Computed values

| Crystal | Space group | Case | Theory | Theoretical band gap [eV] |
|---|---|---|---|---|
| CuInO2 | P3m1 | +1% uniaxial strain along [0001] | PBE+D3(BJ) | 0.00 |